| formula | space group | functional | remark | energy of mixing from LaPt3Al2 and LaCo3Al2 in the P6/mmm structure [meV/atom] |
|---|---|---|---|---|
| orthorhombic LaCo2PtAl2 | Cccm | r²SCAN | doubtful: the cell and its end members may not have kept one structure | -2.888 |